CdOH (C2/m) by HSE => theoretical layer band gap 2.01 eV
SnO (Pbcm) by HSE => theoretical layer band gap 2.96 eV
monoclinic KTaOBr4 (C2, No. 5) by HSE => theoretical layer band gap 3.25 eV
Ge3S2Cl2 (C2/m) by HSE => theoretical layer band gap 2.28 eV
triclinic MnTa2F12 (P-1, No. 2) by HSE => theoretical layer band gap 5.60 eV
IrPSeS3 (C2/m) by HSE => theoretical layer band gap 2.52 eV
monoclinic TlYBr4 (C2/m, No. 12) by HSE => theoretical layer band gap 3.69 eV
orthorhombic LaHP2O7·3H2O (Aea2, No. 41) by r2SCAN+rVV10 => theoretical layer band gap 5.69 eV, theoretical layer least direct gap 5.70 eV
CaAl2(NH2)8 (Pc) by HSE => theoretical layer band gap 4.36 eV
C8H8CuN4NaO2Se4 (P21/c) by HSE => theoretical layer band gap 1.52 eV
triclinic OsHBrCl6 (P1, No. 1) by r2SCAN+rVV10 => theoretical layer band gap 0.45 eV, theoretical layer least direct gap 0.46 eV
monoclinic PbMgI4 (C2/m, No. 12) by HSE => theoretical layer band gap 3.45 eV